Relaxed structures from a DFT study of the reaction O-H* + SiH3(NiPr2) → O-SiH3* + HNiPr2 (first ligand exchange) on hydroxylated hexagonal La2O3(0001), with 10.0 OH per nm²

They can include metastable forms and reference structures, such as a clean host or a free molecule. Learned potentials proposed many of the starting structures, and made any amorphous part.

A slab (C6H29La36NO60Si), relaxed in r2SCAN+rVV10 with the first 45 atoms held:
133
Lattice="11.7859 0 0 -5.893 10.2069 0 0 0 30" pbc="T T F"
O 1.963 1.134 6
O 5.891 1.134 6
O 9.82 1.134 6
O -0.001 4.536 6
O 3.927 4.536 6
O 7.856 4.536 6
O -1.966 7.938 6
O 1.963 7.938 6
O 5.891 7.938 6
La -0.001 2.267 6.603
La 3.928 2.267 6.603
La 7.856 2.267 6.603
La -1.965 5.67 6.603
La 1.963 5.67 6.603
La 5.892 5.67 6.603
La -3.93 9.072 6.603
La -0.001 9.072 6.603
La 3.928 9.072 6.603
O 3.926 0 8.106
O 7.855 0 8.106
O 11.784 0 8.106
O 1.962 3.402 8.106
O 5.891 3.402 8.106
O 9.82 3.402 8.106
O -0.002 6.805 8.106
O 3.926 6.805 8.106
O 7.855 6.805 8.106
La 1.96 1.131 9.585
La 5.888 1.131 9.585
La 9.817 1.131 9.585
La -0.005 4.533 9.585
La 3.924 4.533 9.585
La 7.853 4.533 9.585
La -1.969 7.936 9.585
La 1.96 7.936 9.585
La 5.888 7.936 9.585
O -0.004 2.265 10.241
O 3.924 2.265 10.241
O 7.853 2.265 10.241
O -1.968 5.668 10.241
O 1.96 5.668 10.241
O 5.889 5.668 10.241
O -3.933 9.07 10.241
O -0.004 9.07 10.241
O 3.924 9.07 10.241
O 5.879 1.048 12.012
O 1.893 1.16 12.04
O 9.89 1.179 12.048
O 5.884 7.937 11.96
O 3.975 4.568 12.107
O 7.779 4.568 12.077
O -1.911 7.878 12.117
O 1.943 7.906 12.13
O -0.006 4.566 12.266
La 3.908 2.215 12.679
La 7.849 2.22 12.687
La 5.891 5.785 12.739
La -3.956 9.07 12.74
La -0.001 9.072 12.664
La 3.985 9.11 12.743
La 0.001 2.254 12.79
La -2.077 5.636 12.762
La 2.045 5.644 12.75
O 5.845 2.771 14.221
O 2.481 3.181 14.328
O 9.169 3.262 14.348
O -4.048 7.122 14.266
O 4.051 7.29 14.315
O 6.05 9.86 14.256
O 3.636 0.131 14.407
O 8.143 0.233 14.394
H 5.874 3.648 14.683
O 0.036 8.66 14.999
O -1.683 5.844 15.145
O 1.742 5.8 15.134
O 5.84 5.182 15.249
O -0.101 2.352 15.317
La 1.918 1.263 15.683
La 5.911 7.83 15.73
La 5.888 0.767 15.771
La 9.633 1.409 15.85
La 8.055 4.706 15.84
La 3.681 4.563 15.868
La -1.994 8.002 15.945
La 2.11 7.994 15.887
La 0.004 4.616 16.142
O 4.14 2.227 16.715
O 7.407 2.475 16.741
O 4.356 9.446 16.793
O -4.066 9.41 16.913
O 3.869 6.611 17.231
O 7.871 6.684 17.271
O 0.073 6.866 17.28
O 1.846 3.544 17.413
O -1.89 3.586 17.381
O 1.68 9.901 17.407
H 7.553 2.156 17.639
H 3.86 9.373 17.617
O -1.113 9.646 17.575
H 3.923 2.236 17.652
H -4.081 8.876 17.712
H 0.937 9.742 18.008
H -1.872 10.059 17.998
H -0.031 7.329 18.116
H 5.876 5.17 18.188
H 7.7 6.559 18.218
H 3.81 6.693 18.186
H -2.025 3.595 18.331
H 1.871 3.507 18.372
H 5.742 3.469 18.653
C 5.827 4.487 19.04
H 5.72 7.726 18.989
H 7.911 4.207 19.326
H -1.914 5.573 19.465
H 4.914 4.709 19.599
C 7.073 4.603 19.916
H -4.884 8.697 19.88
C 6.036 8.038 19.987
N 7.433 6.006 20.209
H -2.462 7.831 20.201
Si -2.677 6.382 20.445
H 5.228 8.622 20.434
H 6.726 2.707 20.913
H 5.492 6.202 20.926
C 6.385 6.829 20.852
C 6.937 3.746 21.175
H 7.851 3.773 21.771
H 6.113 4.105 21.798
H -2.142 6.078 21.805
C 6.753 7.258 22.27
H -4.17 7.93 22.268
H 5.924 7.797 22.733
H 6.997 6.396 22.893

A slab (C6H29La36NO60Si), relaxed in r2SCAN+rVV10 with the first 45 atoms held:
133
Lattice="11.7859 0 0 -5.893 10.2069 0 0 0 30" pbc="T T F"
O 1.963 1.134 6
O 5.891 1.134 6
O 9.82 1.134 6
O -0.001 4.536 6
O 3.927 4.536 6
O 7.856 4.536 6
O -1.966 7.938 6
O 1.963 7.938 6
O 5.891 7.938 6
La -0.001 2.267 6.603
La 3.928 2.267 6.603
La 7.856 2.267 6.603
La -1.965 5.67 6.603
La 1.963 5.67 6.603
La 5.892 5.67 6.603
La -3.93 9.072 6.603
La -0.001 9.072 6.603
La 3.928 9.072 6.603
O 3.926 0 8.106
O 7.855 0 8.106
O 11.784 0 8.106
O 1.962 3.402 8.106
O 5.891 3.402 8.106
O 9.82 3.402 8.106
O -0.002 6.805 8.106
O 3.926 6.805 8.106
O 7.855 6.805 8.106
La 1.96 1.131 9.585
La 5.888 1.131 9.585
La 9.817 1.131 9.585
La -0.005 4.533 9.585
La 3.924 4.533 9.585
La 7.853 4.533 9.585
La -1.969 7.936 9.585
La 1.96 7.936 9.585
La 5.888 7.936 9.585
O -0.004 2.265 10.241
O 3.924 2.265 10.241
O 7.853 2.265 10.241
O -1.968 5.668 10.241
O 1.96 5.668 10.241
O 5.889 5.668 10.241
O -3.933 9.07 10.241
O -0.004 9.07 10.241
O 3.924 9.07 10.241
O 5.883 1.045 12.009
O 1.894 1.152 12.042
O 9.891 1.184 12.048
O 5.882 7.939 11.966
O 3.974 4.569 12.105
O 7.775 4.574 12.076
O -1.918 7.874 12.125
O 1.944 7.904 12.134
O -0.001 4.569 12.252
La 3.912 2.211 12.677
La 7.848 2.222 12.686
La 5.886 5.785 12.743
La -3.96 9.066 12.748
La -0.004 9.071 12.66
La 3.984 9.117 12.746
La 0.006 2.258 12.781
La -2.071 5.626 12.755
La 2.047 5.64 12.756
O 5.849 2.764 14.218
O 2.493 3.17 14.319
O -4.062 7.123 14.306
O 4.048 7.314 14.328
O 6.048 9.868 14.276
O 3.64 0.111 14.401
O 8.15 0.257 14.401
O 9.146 3.277 14.352
H 5.868 3.642 14.68
O 0.06 8.663 14.991
O 1.752 5.784 15.149
O -1.672 5.855 15.127
O 5.824 5.177 15.244
O -0.114 2.385 15.282
La 1.904 1.267 15.665
La 5.911 0.769 15.771
La 8.049 4.73 15.827
La 5.887 7.829 15.755
La 9.638 1.431 15.85
La 3.674 4.538 15.899
La -1.982 8.015 15.916
La 2.116 7.981 15.893
La -0.003 4.632 16.169
O 4.136 2.197 16.696
O 7.407 2.5 16.754
O 4.318 9.445 16.815
O -4.034 9.39 16.9
O 3.907 6.591 17.234
O 7.914 6.679 17.335
O 0.074 6.882 17.279
O 1.842 3.527 17.391
O -1.9 3.636 17.392
O 1.691 9.899 17.414
H 3.981 2.222 17.645
H 3.737 9.405 17.588
O -1.09 9.635 17.582
H 0.12 1.286 17.718
H 7.525 2.204 17.664
H -4.056 8.819 17.675
H -1.872 10.063 17.943
H 0.951 9.748 18.019
H -0.037 7.376 18.097
H 3.893 6.735 18.183
H 1.659 3.22 18.288
H 9.61 3.559 18.308
H 7.967 6.54 18.285
H 2.56 0.787 18.95
Si -0.046 0.954 19.151
H 5.927 9.684 19.315
H 3.417 3.133 19.467
H 10.388 1.412 19.564
H 4.575 1.811 19.75
C 2.518 1.206 19.967
N 1.163 1.782 20.075
C 3.629 2.251 20.076
H 0.761 4.453 20.209
H -0.805 3.659 20.403
H -2.144 9.799 20.718
C 2.785 0.056 20.939
C 0.148 3.868 20.898
H -3.883 9.499 20.867
H 3.773 2.58 21.108
C 0.846 2.566 21.282
H 1.802 2.828 21.743
H -0.062 4.474 21.782
H 10.822 1.555 21.93
H 2.814 0.422 21.969
C 0.031 1.789 22.317
H 0.521 0.852 22.583
H -0.1 2.378 23.228

A slab (C6H29La36NO60Si), relaxed in r2SCAN+rVV10 with the first 45 atoms held:
133
Lattice="11.7859 0 0 -5.893 10.2069 0 0 0 30" pbc="T T F"
O 1.963 1.134 6
O 5.892 1.134 6
O 9.82 1.134 6
O -0.001 4.536 6
O 3.927 4.536 6
O 7.856 4.536 6
O -1.966 7.938 6
O 1.963 7.938 6
O 5.892 7.938 6
La -0.001 2.267 6.603
La 3.928 2.267 6.603
La 7.856 2.267 6.603
La -1.965 5.67 6.603
La 1.963 5.67 6.603
La 5.892 5.67 6.603
La -3.93 9.072 6.603
La -0.001 9.072 6.603
La 3.928 9.072 6.603
O 3.926 0 8.106
O 7.855 0 8.106
O 11.784 0 8.106
O 1.962 3.402 8.106
O 5.891 3.402 8.106
O 9.82 3.402 8.106
O -0.002 6.805 8.106
O 3.926 6.805 8.106
O 7.855 6.805 8.106
La 1.96 1.131 9.585
La 5.888 1.131 9.585
La 9.817 1.131 9.585
La -0.005 4.533 9.585
La 3.924 4.533 9.585
La 7.853 4.533 9.585
La -1.969 7.936 9.585
La 1.96 7.936 9.585
La 5.888 7.936 9.585
O -0.004 2.265 10.241
O 3.924 2.265 10.241
O 7.853 2.265 10.241
O -1.968 5.668 10.241
O 1.96 5.668 10.241
O 5.889 5.668 10.241
O -3.933 9.07 10.241
O -0.004 9.07 10.241
O 3.924 9.07 10.241
O 5.879 1.045 12.011
O 1.893 1.164 12.043
O 9.889 1.177 12.046
O 5.884 7.938 11.959
O 3.978 4.567 12.104
O 7.779 4.568 12.08
O -1.915 7.881 12.12
O 1.941 7.902 12.133
O -0.003 4.569 12.261
La 3.911 2.215 12.678
La 7.849 2.218 12.682
La 5.891 5.787 12.74
La -3.961 9.074 12.741
La 0 9.069 12.664
La 3.986 9.107 12.744
La -0.003 2.256 12.785
La -2.075 5.635 12.758
La 2.05 5.641 12.754
O 5.857 2.764 14.222
O 2.502 3.19 14.332
O 9.18 3.251 14.336
O -4.056 7.133 14.266
O 4.051 7.278 14.315
O 6.028 9.865 14.256
O 3.632 0.134 14.41
O 8.144 0.221 14.394
H 5.871 3.642 14.682
O 0.032 8.655 15
O -1.69 5.838 15.141
O 1.736 5.802 15.146
O -0.087 2.369 15.31
O 5.842 5.175 15.251
La 1.929 1.282 15.684
La 5.909 7.824 15.74
La 5.891 0.76 15.768
La 9.655 1.401 15.826
La 8.055 4.686 15.835
La 3.682 4.573 15.878
La -2.013 7.998 15.936
La 2.108 7.997 15.888
La -0.001 4.626 16.156
O 4.155 2.235 16.721
O 7.434 2.448 16.743
O 4.342 9.442 16.791
O -4.081 9.417 16.91
O 3.884 6.618 17.233
O 7.902 6.66 17.251
O 0.035 6.865 17.296
O 1.843 3.536 17.407
O -1.883 3.581 17.383
O 1.653 9.882 17.422
H 7.571 2.092 17.628
H 3.863 9.366 17.625
O -1.14 9.647 17.577
H 3.974 2.243 17.665
H -4.13 8.963 17.757
H 0.904 9.725 18.015
H -1.903 10.086 17.964
H -0.045 7.357 18.119
H 5.851 5.12 18.163
H 7.755 6.576 18.208
H 3.864 6.735 18.187
H 9.681 3.517 18.315
H 1.874 3.469 18.364
H 5.87 3.437 18.698
C 5.832 4.471 19.044
H -1.944 5.697 19.159
H 7.898 4.328 19.432
H -2.633 8.134 19.397
H 6.067 8.463 19.444
H 4.882 4.625 19.558
C 7.028 4.745 19.951
N 7.309 6.189 20.108
C -2.029 5.646 20.248
H 4.708 6.673 20.275
Si 6.029 7.329 20.407
C -2.813 7.981 20.465
H -2.128 4.602 20.551
H -1.094 6.017 20.672
C -3.173 6.524 20.744
H -3.581 8.683 20.796
H -1.895 8.24 20.994
H 6.733 2.949 21.127
C 6.869 4.022 21.286
H 5.99 4.399 21.816
H -3.258 6.396 21.836
H 6.113 7.9 21.781
H 7.738 4.16 21.931

A slab (H12La36O60), relaxed in r2SCAN+rVV10 with the first 45 atoms held:
108
Lattice="11.7859 0 0 -5.893 10.2069 0 0 0 30" pbc="T T F"
O 1.963 1.134 6
O 5.892 1.134 6
O 9.82 1.134 6
O -0.001 4.536 6
O 3.927 4.536 6
O 7.856 4.536 6
O -1.966 7.938 6
O 1.963 7.938 6
O 5.892 7.938 6
La -0.001 2.267 6.603
La 3.928 2.267 6.603
La 7.856 2.267 6.603
La -1.965 5.67 6.603
La 1.963 5.67 6.603
La 5.892 5.67 6.603
La -3.93 9.072 6.603
La -0.001 9.072 6.603
La 3.928 9.072 6.603
O 3.926 0 8.106
O 7.855 0 8.106
O 11.784 0 8.106
O 1.962 3.402 8.106
O 5.891 3.402 8.106
O 9.82 3.402 8.106
O -0.002 6.805 8.106
O 3.926 6.805 8.106
O 7.855 6.805 8.106
La 1.96 1.131 9.585
La 5.888 1.131 9.585
La 9.817 1.131 9.585
La -0.005 4.533 9.585
La 3.924 4.533 9.585
La 7.853 4.533 9.585
La -1.969 7.936 9.585
La 1.96 7.936 9.585
La 5.888 7.936 9.585
O -0.004 2.265 10.241
O 3.924 2.265 10.241
O 7.853 2.265 10.241
O -1.968 5.668 10.241
O 1.96 5.668 10.241
O 5.889 5.668 10.241
O -3.933 9.07 10.241
O -0.004 9.07 10.241
O 3.924 9.07 10.241
O 5.867 1.043 12.023
O 1.897 1.16 12.043
O 9.895 1.188 12.03
O 5.878 7.924 11.962
O 3.966 4.567 12.112
O 7.778 4.59 12.071
O -1.91 7.873 12.129
O 1.949 7.902 12.108
O 0.011 4.568 12.306
La 3.907 2.22 12.673
La 7.852 2.23 12.674
La 5.882 5.777 12.737
La -3.973 9.072 12.726
La 0.016 9.059 12.665
La -0.009 2.242 12.796
La -2.064 5.627 12.755
La 2.056 5.667 12.786
La 3.977 9.12 12.752
O 5.848 2.801 14.192
O 6.044 9.847 14.247
O 8.119 0.286 14.292
O 9.177 3.288 14.336
O -4.018 7.153 14.317
O 4.036 7.345 14.345
O 3.601 0.01 14.43
O 2.516 3.135 14.37
H 5.881 3.674 14.662
O 0.052 8.554 15.001
O 5.829 5.199 15.235
O 1.804 5.747 15.179
O -1.656 5.885 15.15
O -0.137 2.316 15.313
La 5.96 0.748 15.683
La 1.887 1.248 15.698
La 8.061 4.721 15.834
La 5.879 7.816 15.753
La -2.095 8.042 15.793
La 9.561 1.402 15.87
La 3.697 4.495 15.934
La 2.114 8.004 16.014
La 0.007 4.578 16.093
O 7.369 2.553 16.726
O 4.149 2.065 16.757
O 4.368 9.461 16.838
O -4.057 9.378 16.893
O 1.526 10.011 17.161
O 3.932 6.575 17.271
O 7.939 6.652 17.299
O 1.812 3.481 17.383
O -1.884 3.599 17.36
O 0.252 6.744 17.496
H 7.416 2.092 17.573
H 4.074 1.969 17.712
H 3.924 9.41 17.692
H -4 9.004 17.775
H 0.202 9.574 17.774
H -0.472 8.228 17.91
O -0.768 9.18 17.869
H 4.008 6.67 18.224
H 1.905 3.306 18.322
H 9.603 3.572 18.272
H -3.763 6.643 18.256
H 0.481 6.518 18.403

A slab (H14La36O60Si), relaxed in r2SCAN+rVV10 with the first 45 atoms held:
111
Lattice="11.7859 0 0 -5.893 10.2069 0 0 0 30" pbc="T T F"
O 1.963 1.134 6
O 5.891 1.134 6
O 9.82 1.134 6
O -0.001 4.536 6
O 3.927 4.536 6
O 7.856 4.536 6
O -1.966 7.938 6
O 1.963 7.938 6
O 5.891 7.938 6
La -0.001 2.267 6.603
La 3.928 2.267 6.603
La 7.856 2.267 6.603
La -1.965 5.67 6.603
La 1.963 5.67 6.603
La 5.892 5.67 6.603
La -3.93 9.072 6.603
La -0.001 9.072 6.603
La 3.928 9.072 6.603
O 3.926 0 8.106
O 7.855 0 8.106
O 11.784 0 8.106
O 1.962 3.402 8.106
O 5.891 3.402 8.106
O 9.82 3.402 8.106
O -0.002 6.805 8.106
O 3.926 6.805 8.106
O 7.855 6.805 8.106
La 1.96 1.131 9.585
La 5.888 1.131 9.585
La 9.817 1.131 9.585
La -0.005 4.533 9.585
La 3.924 4.533 9.585
La 7.853 4.533 9.585
La -1.969 7.936 9.585
La 1.96 7.936 9.585
La 5.888 7.936 9.585
O -0.004 2.265 10.241
O 3.924 2.265 10.241
O 7.853 2.265 10.241
O -1.968 5.668 10.241
O 1.96 5.668 10.241
O 5.889 5.668 10.241
O -3.933 9.07 10.241
O -0.004 9.07 10.241
O 3.924 9.07 10.241
O 5.879 1.052 12.015
O 1.889 1.16 12.04
O 9.896 1.18 12.041
O 5.881 7.936 11.96
O 3.967 4.571 12.105
O 7.779 4.566 12.084
O -1.907 7.876 12.106
O 1.944 7.914 12.13
O -0.002 4.555 12.267
La 3.901 2.22 12.678
La 7.858 2.216 12.69
La -2.069 5.635 12.746
La 2.041 5.65 12.749
La 5.888 5.781 12.735
La -3.952 9.06 12.733
La -0.005 9.076 12.664
La 3.99 9.116 12.745
La -0.002 2.245 12.806
O 5.852 2.792 14.205
O -5.688 9.881 14.238
O 2.461 3.173 14.336
O 9.207 3.251 14.345
O -4.058 7.089 14.269
O 4.041 7.314 14.322
O 3.643 0.127 14.38
O 8.147 0.26 14.401
H 5.853 3.664 14.679
O 0.045 8.69 15.004
O 1.734 5.822 15.127
O -1.66 5.868 15.111
O 5.81 5.191 15.242
O -0.101 2.334 15.417
La 1.895 1.196 15.643
La 5.907 7.791 15.746
La 5.872 0.795 15.754
La 8.049 4.731 15.786
La 9.591 1.435 15.912
La 3.653 4.578 15.883
La 2.115 8.018 15.888
La -1.97 8.002 15.97
La -0.01 4.631 16.122
O 4.04 2.243 16.731
O 7.336 2.548 16.739
O -4.074 9.318 16.844
O 4.389 9.461 16.76
O 3.905 6.643 17.219
O 7.929 6.607 17.315
O 0.031 6.898 17.26
O -1.925 3.643 17.375
O 1.699 9.965 17.359
O 1.853 3.892 17.582
H 3.956 9.344 17.614
O -1.137 9.722 17.557
H 4.174 2.176 17.683
H 7.469 2.306 17.662
H -4.104 8.993 17.748
H 0.998 9.826 18.011
H -1.879 10.141 18.002
H 3.853 6.647 18.179
H -0.002 7.237 18.158
H -2.126 3.7 18.312
H 7.948 6.539 18.273
H 1.548 1.504 18.476
Si 1.849 2.932 18.864
H 3.174 2.867 19.562
H 0.831 3.301 19.889

A slab (H14La36O60Si), relaxed in r2SCAN+rVV10 with the first 45 atoms held:
111
Lattice="11.7859 0 0 -5.893 10.2069 0 0 0 30" pbc="T T F"
O 1.963 1.134 6
O 5.891 1.134 6
O 9.82 1.134 6
O -0.001 4.536 6
O 3.927 4.536 6
O 7.856 4.536 6
O -1.966 7.938 6
O 1.963 7.938 6
O 5.891 7.938 6
La -0.001 2.267 6.603
La 3.928 2.267 6.603
La 7.856 2.267 6.603
La -1.965 5.67 6.603
La 1.963 5.67 6.603
La 5.892 5.67 6.603
La -3.93 9.072 6.603
La -0.001 9.072 6.603
La 3.928 9.072 6.603
O 3.926 0 8.106
O 7.855 0 8.106
O 11.784 0 8.106
O 1.962 3.402 8.106
O 5.891 3.402 8.106
O 9.82 3.402 8.106
O -0.002 6.805 8.106
O 3.926 6.805 8.106
O 7.855 6.805 8.106
La 1.96 1.131 9.585
La 5.888 1.131 9.585
La 9.817 1.131 9.585
La -0.005 4.533 9.585
La 3.924 4.533 9.585
La 7.853 4.533 9.585
La -1.969 7.936 9.585
La 1.96 7.936 9.585
La 5.888 7.936 9.585
O -0.004 2.265 10.241
O 3.924 2.265 10.241
O 7.853 2.265 10.241
O -1.968 5.668 10.241
O 1.96 5.668 10.241
O 5.889 5.668 10.241
O -3.933 9.07 10.241
O -0.004 9.07 10.241
O 3.924 9.07 10.241
O 5.877 1.052 12.013
O 1.888 1.155 12.039
O 9.895 1.181 12.045
O 5.881 7.935 11.963
O 3.968 4.57 12.113
O 7.778 4.569 12.081
O -1.903 7.875 12.11
O 1.946 7.915 12.13
O -0.003 4.555 12.263
La 3.899 2.215 12.675
La 7.854 2.218 12.693
La -2.069 5.635 12.749
La 2.037 5.651 12.746
La 5.889 5.781 12.735
La -3.948 9.057 12.734
La -0.001 9.079 12.667
La 3.988 9.116 12.747
La 0.001 2.248 12.802
O 5.831 2.785 14.21
O 2.441 3.163 14.322
O -4.041 7.101 14.285
O 4.046 7.318 14.329
O -5.679 9.864 14.253
O 3.639 0.116 14.383
O 8.145 0.268 14.397
O 9.185 3.263 14.354
H 5.87 3.659 14.677
O 0.054 8.685 15.007
O 1.742 5.81 15.123
O -1.645 5.866 15.113
O 5.828 5.195 15.234
O -0.117 2.324 15.394
La 1.891 1.2 15.641
La 5.91 7.807 15.746
La 5.873 0.793 15.771
La 8.059 4.746 15.802
La 9.577 1.434 15.912
La 3.67 4.56 15.853
La 2.118 8.001 15.902
La -1.965 8.006 15.955
La 0 4.612 16.122
O 4.05 2.23 16.711
O 7.339 2.555 16.733
O 4.376 9.454 16.762
O -4.071 9.367 16.898
O 3.896 6.609 17.218
O 7.936 6.652 17.324
O 0.063 6.874 17.268
O -1.93 3.654 17.376
O 1.707 9.967 17.359
O 1.864 3.795 17.536
H 3.946 9.347 17.618
O -1.122 9.693 17.56
H 3.992 2.142 17.668
H 7.458 2.338 17.664
H -4.077 8.9 17.738
H 1.013 9.831 18.019
H -1.866 10.087 18.023
H 3.858 6.591 18.178
H 0 7.252 18.15
H -2.075 3.688 18.325
H 7.96 6.529 18.277
Si 2.027 3.597 19.122
H 2.642 2.263 19.443
H 2.928 4.621 19.741
H 0.726 3.651 19.854

A slab (H14La36O60Si), relaxed in r2SCAN+rVV10 with the first 45 atoms held:
111
Lattice="11.7859 0 0 -5.893 10.2069 0 0 0 30" pbc="T T F"
O 1.963 1.134 6
O 5.892 1.134 6
O 9.82 1.134 6
O -0.001 4.536 6
O 3.927 4.536 6
O 7.856 4.536 6
O -1.966 7.938 6
O 1.963 7.938 6
O 5.892 7.938 6
La -0.001 2.267 6.603
La 3.928 2.267 6.603
La 7.856 2.267 6.603
La -1.965 5.67 6.603
La 1.963 5.67 6.603
La 5.892 5.67 6.603
La -3.93 9.072 6.603
La -0.001 9.072 6.603
La 3.928 9.072 6.603
O 3.926 0 8.106
O 7.855 0 8.106
O 11.784 0 8.106
O 1.962 3.402 8.106
O 5.891 3.402 8.106
O 9.82 3.402 8.106
O -0.002 6.805 8.106
O 3.926 6.805 8.106
O 7.855 6.805 8.106
La 1.96 1.131 9.585
La 5.888 1.131 9.585
La 9.817 1.131 9.585
La -0.005 4.533 9.585
La 3.924 4.533 9.585
La 7.853 4.533 9.585
La -1.969 7.936 9.585
La 1.96 7.936 9.585
La 5.888 7.936 9.585
O -0.004 2.265 10.241
O 3.924 2.265 10.241
O 7.853 2.265 10.241
O -1.968 5.668 10.241
O 1.96 5.668 10.241
O 5.889 5.668 10.241
O -3.933 9.07 10.241
O -0.004 9.07 10.241
O 3.924 9.07 10.241
O 5.882 1.049 12.015
O 1.894 1.162 12.041
O 9.887 1.175 12.043
O 5.888 7.928 11.958
O 3.979 4.567 12.1
O 7.788 4.575 12.084
O -1.921 7.891 12.123
O 1.928 7.903 12.128
O -0.005 4.56 12.262
La 3.906 2.218 12.679
La 7.86 2.223 12.682
La 2.043 5.644 12.744
La 5.888 5.779 12.727
La -0.002 9.074 12.661
La 3.987 9.105 12.745
La -0.001 2.241 12.807
La -2.06 5.639 12.751
La -3.977 9.085 12.751
O 5.87 2.783 14.201
O 5.947 9.847 14.2
O 2.486 3.205 14.318
O 9.222 3.255 14.336
O -4.029 7.179 14.315
O 4.025 7.24 14.305
O 3.631 0.171 14.441
O 8.122 0.24 14.406
H 5.886 3.652 14.677
O 0.01 8.678 15.011
O 1.699 5.83 15.125
O -1.678 5.866 15.129
O 5.868 5.2 15.228
O -0.056 2.332 15.342
La 5.886 7.822 15.729
La 5.901 0.793 15.753
La 1.994 1.344 15.768
La 9.663 1.404 15.837
La 3.688 4.638 15.827
La 8.071 4.706 15.826
La -2.034 8.013 15.923
La 2.079 8.005 15.89
La -0.006 4.616 16.135
O 4.233 2.358 16.684
O 7.445 2.478 16.715
O -4.164 9.374 16.824
O 4.311 9.427 16.784
O 3.867 6.615 17.24
O 7.934 6.631 17.306
O 0.028 6.886 17.285
O -1.881 3.603 17.38
O 1.858 3.566 17.364
O 1.639 9.916 17.409
H 7.547 2.194 17.63
H 4.046 2.304 17.627
H 3.824 9.372 17.615
O -1.257 9.774 17.584
H -4.193 9.035 17.724
H 0.958 9.724 18.065
H 3.886 6.723 18.194
H 0.01 7.141 18.211
H 1.996 3.443 18.307
H 9.662 3.583 18.309
H -3.807 6.651 18.266
H 3.047 1.06 18.992
Si -1.95 10.056 18.995
H -2.824 8.927 19.457
H 4.932 0.091 20.09

A slab (H14La36O60Si), relaxed in r2SCAN+rVV10 with the first 45 atoms held:
111
Lattice="11.7859 0 0 -5.893 10.2069 0 0 0 30" pbc="T T F"
O 1.963 1.134 6
O 5.892 1.134 6
O 9.82 1.134 6
O -0.001 4.536 6
O 3.927 4.536 6
O 7.856 4.536 6
O -1.966 7.938 6
O 1.963 7.938 6
O 5.892 7.938 6
La -0.001 2.267 6.603
La 3.928 2.267 6.603
La 7.856 2.267 6.603
La -1.965 5.67 6.603
La 1.963 5.67 6.603
La 5.892 5.67 6.603
La -3.93 9.072 6.603
La -0.001 9.072 6.603
La 3.928 9.072 6.603
O 3.926 0 8.106
O 7.855 0 8.106
O 11.784 0 8.106
O 1.962 3.402 8.106
O 5.891 3.402 8.106
O 9.82 3.402 8.106
O -0.002 6.805 8.106
O 3.926 6.805 8.106
O 7.855 6.805 8.106
La 1.96 1.131 9.585
La 5.888 1.131 9.585
La 9.817 1.131 9.585
La -0.005 4.533 9.585
La 3.924 4.533 9.585
La 7.853 4.533 9.585
La -1.969 7.936 9.585
La 1.96 7.936 9.585
La 5.888 7.936 9.585
O -0.004 2.265 10.241
O 3.924 2.265 10.241
O 7.853 2.265 10.241
O -1.968 5.668 10.241
O 1.96 5.668 10.241
O 5.889 5.668 10.241
O -3.933 9.07 10.241
O -0.004 9.07 10.241
O 3.924 9.07 10.241
O 5.892 1.049 12.016
O 1.892 1.172 12.043
O 9.882 1.166 12.041
O 5.887 7.927 11.957
O 3.985 4.575 12.087
O 7.793 4.568 12.096
O -1.931 7.899 12.124
O 1.92 7.896 12.128
O 0 4.559 12.264
La 3.915 2.224 12.679
La 7.867 2.218 12.682
La -2.053 5.641 12.74
La 5.89 5.779 12.729
La -3.99 9.098 12.744
La -0.007 9.073 12.661
La -0.008 2.238 12.806
La 2.051 5.64 12.755
La 3.978 9.093 12.753
O 5.89 2.788 14.199
O 5.886 9.853 14.191
O 2.537 3.247 14.33
O 9.269 3.223 14.322
O -4.038 7.205 14.297
O 4.021 7.221 14.325
O 3.653 0.213 14.407
O 8.147 0.205 14.448
H 5.884 3.654 14.679
O 0.003 8.681 15.01
O -1.688 5.849 15.112
O 1.693 5.857 15.14
O 5.885 5.203 15.232
O 0.008 2.337 15.338
La 5.873 0.795 15.75
La 5.9 7.825 15.731
La 2.067 1.384 15.8
La 9.738 1.383 15.804
La 8.083 4.679 15.809
La 3.699 4.675 15.852
La -2.069 8.016 15.89
La 2.051 8.014 15.919
La -0.003 4.623 16.13
O 4.278 2.427 16.718
O 7.496 2.41 16.685
O -4.29 9.42 16.802
O 4.186 9.387 16.805
O 7.918 6.622 17.245
O 3.854 6.628 17.299
O -0.031 6.893 17.285
O -1.89 3.597 17.359
O 1.841 3.582 17.379
O -1.589 9.885 17.436
H 4.19 2.075 17.612
H 7.664 2.39 17.632
H -3.795 9.376 17.629
O 1.306 9.803 17.564
H 4.22 9.098 17.723
H -0.882 9.666 18.056
H -3.886 6.759 18.195
H -0.013 7.113 18.22
H -2.02 3.518 18.307
H 2.114 3.512 18.297
H 3.815 6.678 18.257
H 8.849 1.088 18.896
Si 2.012 10.121 18.961
H 2.853 8.986 19.469
H 6.931 0.24 20.046
